Computed values

Formula & Symmetry & Case & Theory & Remark & Result \\
\hline
YAG (Y3Al5O12) & Ia-3d & Ca on Y's site & DFT-r2SCAN & - & unpaired electrons (charge 0) 1; unpaired electrons (charge -1) 0.0 \\
GaAl3P4 & P-43m, #215 & substitutional Ta on the Ga site, alloy with an ordered atomic arrangement & DFT-r2SCAN & the spin is unsure & unpaired electrons (charge +2) 0.0; unpaired electrons (charge +1) 1; unpaired electrons (charge 0) 2; local moment on the Ta atom (charge +1, in its PAW sphere) 0.62 μB; local moment on the Ta atom (charge 0, in its PAW sphere) 1.16 μB \\
Ge4SeS3 & P-1, #2 & Ti in an interstitial position, alloy with an ordered atomic arrangement & r2SCAN+rVV10 & the spin is unsure; a lower state may be missing & unpaired electrons (charge +4) 0.0; unpaired electrons (charge +3) 1; unpaired electrons (charge +2) 0.0; unpaired electrons (charge 0) 0.0; unpaired electrons (charge -1) 1; unpaired electrons (charge -2) 2 \\
bixbyite indium(III) oxide & - & substitutional As on the O site & DFT-r2SCAN & - & unpaired electrons (charge +7) 0.0 \\
Al8SbAs7 & F-43m, #216 & substitutional Ag on the Al site, ordered alloy, 16e Wyckoff site, 4-fold As coordination, average bond length 2.48 Å & DFT-r2SCAN & the spin is unsure & unpaired electrons (charge -1) 1; unpaired electrons (charge -2) 0.0 \\
wurtzite BeO & P63mc & Ag on Be's site & DFT-r2SCAN & the spin is unsure & unpaired electrons (charge +2) 1; unpaired electrons (charge +1) 0.0; unpaired electrons (charge 0) 1; unpaired electrons (charge -1) 0.0; unpaired electrons (charge -3) 0.0; local moment on the Ag atom (charge +2, in its PAW sphere) 0.21 μB \\
GeAsSe & Pnna, #52 & K in an interstitial position & r2SCAN+rVV10 & a lower state may be missing & unpaired electrons (charge +1) 0.0; unpaired electrons (charge 0) 1 \\
zirconium orthosilicate & I41/amd, #141 & Mo in an interstitial position & DFT-r2SCAN & the spin is unsure; a lower state may be missing & unpaired electrons (charge -2) 0.0; local moment on the Mo atom (charge +5, in its PAW sphere) 0.80 μB; local moment on the Mo atom (charge +3, in its PAW sphere) 2.30 μB; local moment on the Mo atom (charge +2, in its PAW sphere) 1.67 μB; local moment on the Mo atom (charge +1, in its PAW sphere) 0.92 μB \\
silicon carbodiimide nitride & Aea2, #41 & substitutional Ti on the C site & DFT-r2SCAN & the spin is unsure & unpaired electrons (charge -4) 0.0; local moment on the Ti atom (charge +1, in its PAW sphere) -0.20 μB; local moment on the Ti atom (charge -1, in its PAW sphere) 0.08 μB; local moment on the Ti atom (charge -3, in its PAW sphere) 0.70 μB \\
magnesium aluminum oxide spinel & Fd-3m, #227 & substitutional Si on the O site & DFT-r2SCAN & the spin is unsure & unpaired electrons (charge +5) 1; unpaired electrons (charge +4) 0.0; unpaired electrons (charge +2) 0.0; unpaired electrons (charge +1) 3; unpaired electrons (charge 0) 2; unpaired electrons (charge -1) 1 \\
ceria (CeO2) & Fm-3m & Ag on Ce's site & DFT-r2SCAN & the spin is unsure & unpaired electrons (charge +4) 1; unpaired electrons (charge -1) 0.0; unpaired electrons (charge -2) 1; unpaired electrons (charge -3) 0.0; local moment on the Ag atom (charge +4, in its PAW sphere) 0.00 μB; local moment on the Ag atom (charge -2, in its PAW sphere) 0.42 μB \\
calcium fluoride & Fm-3m, #225 & Pd in an interstitial position & DFT-r2SCAN & the spin is unsure; a lower state may be missing & unpaired electrons (charge +2) 2; unpaired electrons (charge +1) 1; unpaired electrons (charge 0) 0.0; unpaired electrons (charge -2) 0.0; local moment on the Pd atom (charge +2, in its PAW sphere) 1.48 μB; local moment on the Pd atom (charge +1, in its PAW sphere) 0.86 μB \\
Ga3AlP4 & P-43m, #215 & substitutional Sn on the P site, alloy with an ordered atomic arrangement & DFT-r2SCAN & the spin is unsure & unpaired electrons (charge +1) 2; unpaired electrons (charge 0) 1; unpaired electrons (charge -1) 0.0; local moment on the Sn atom (charge +1, in its PAW sphere) 0.45 μB; local moment on the Sn atom (charge 0, in its PAW sphere) 0.23 μB \\
orthorhombic PZO & - & As in an interstitial position & DFT-r2SCAN & a lower state may be missing; the spin is unsure & unpaired electrons (charge +5) 0.0; unpaired electrons (charge +3) 0.0; unpaired electrons (charge +2) 1; unpaired electrons (charge -1) 0.0; unpaired electrons (charge -3) 0.0; local moment on the As atom (charge +2, in its PAW sphere) 0.23 μB \\
hafnium orthosilicate & I41/amd, #141 & Mn in an interstitial position & DFT-r2SCAN & a lower state may be missing & unpaired electrons (charge +4) 3; unpaired electrons (charge +3) 4; unpaired electrons (charge +2) 5; unpaired electrons (charge +1) 4; unpaired electrons (charge 0) 3; unpaired electrons (charge -1) 2 \\